DFT results

[rev-vdW-DF2] reaction [CH3][N]1[SiH]2[N]([CH3])[C]12[CH3]* → cyclo[C(CH3)N(CH3)SiHN(CH3)]* on Co(0001) (remark: it probably has a faster way to split; an earlier saddle may be higher; further bonds break past the saddle): Si–C distance in the transition state, breaking bond = 2.55 Å, magnitude of the imaginary frequency at the transition state in the rigid-slab approximation = 164 cm-1, q_ads(TS), net Bader charge = -0.17 e, ΔE_ZPE‡ for the forward reaction = 0.01 eV